{"compound": "Ag2InGaTe4", "space_group": "I-42m, #121", "system": "electrons", "method": "r2SCAN with spin–orbit coupling", "remark": "The undoped crystal's own electrons and holes change the coefficient by 10 μV/K or more up to 10¹⁹ per cm³ at 600 K and up to 10¹⁹ at 900 K, and the second set's often at heavier doping and lower temperature too. Those values hang on the gap, and on giving electrons and holes the same relaxation time. r2SCAN usually makes a gap too narrow. HSE06 gives these bands a gap of 0.43 eV", "peak relaxation-time-normalized power factor at room temperature with S at least 100 μV K⁻¹ in absolute value [×10¹⁰ W/(m K² s)]": 0.78, "peak relaxation-time-normalized power factor at 600 K with S at least 100 μV K⁻¹ in absolute value [×10¹⁰ W/(m K² s)]": 13}
{"compound": "1T-tin(IV) sulfide", "system": "holes", "method": "HSE06 with spin–orbit coupling", "largest ratio of power factor to scattering time at room temperature [×10¹⁰ W/(m K² s)]": 38, "largest ratio of power factor to scattering time at 600 K [×10¹⁰ W/(m K² s)]": 91, "largest ratio of power factor to scattering time at 900 K [×10¹⁰ W/(m K² s)]": 130}
{"compound": "tin hypothiodiphosphate", "space_group": "R-3, #148", "system": "holes", "method": "r2SCAN with spin–orbit coupling", "largest ratio of power factor to scattering time at room temperature [×10¹⁰ W/(m K² s)]": 21, "largest ratio of power factor to scattering time at 600 K [×10¹⁰ W/(m K² s)]": 42, "largest ratio of power factor to scattering time at 900 K [×10¹⁰ W/(m K² s)]": 58}
{"compound": "Cu2SiS3", "space_group": "Cmc21, #36", "system": "holes", "method": "r2SCAN with spin–orbit coupling", "largest ratio of power factor to scattering time at room temperature [×10¹⁰ W/(m K² s)]": 7.2, "largest ratio of power factor to scattering time at 600 K [×10¹⁰ W/(m K² s)]": 24, "largest ratio of power factor to scattering time at 900 K [×10¹⁰ W/(m K² s)]": 41}
{"compound": "lutetium oxybromide", "space_group": "P4/nmm, #129", "system": "electrons", "method": "HSE06 with spin–orbit coupling", "largest ratio of power factor to scattering time at room temperature [×10¹⁰ W/(m K² s)]": 4.2, "largest ratio of power factor to scattering time at 600 K [×10¹⁰ W/(m K² s)]": 14, "largest ratio of power factor to scattering time at 900 K [×10¹⁰ W/(m K² s)]": 32}
{"compound": "DyAgTe2", "space_group": "P-421m, #113", "system": "holes", "method": "HSE06", "peak relaxation-time-normalized power factor at room temperature with S at least 100 μV K⁻¹ in absolute value [×10¹⁰ W/(m K² s)]": 2.6, "peak relaxation-time-normalized power factor at 600 K with S at least 100 μV K⁻¹ in absolute value [×10¹⁰ W/(m K² s)]": 26}
{"compound": "BaAgSb", "space_group": "P63/mmc, #194", "system": "holes", "method": "HSE06 with spin–orbit coupling", "largest ratio of power factor to scattering time at room temperature [×10¹⁰ W/(m K² s)]": 2.0, "largest ratio of power factor to scattering time at 600 K [×10¹⁰ W/(m K² s)]": 7.2, "largest ratio of power factor to scattering time at 900 K [×10¹⁰ W/(m K² s)]": 14}
{"compound": "CaSnN2", "space_group": "R-3m, #166", "system": "holes", "method": "HSE06 with spin–orbit coupling", "largest ratio of power factor to scattering time at room temperature [×10¹⁰ W/(m K² s)]": 52, "largest ratio of power factor to scattering time at 600 K [×10¹⁰ W/(m K² s)]": 120, "largest ratio of power factor to scattering time at 900 K [×10¹⁰ W/(m K² s)]": 150}